First-principles data

trigonal B₃PSb₂ (P3m1); GGA-PBEsol; mean atomic volume 15.7 Å^3/atom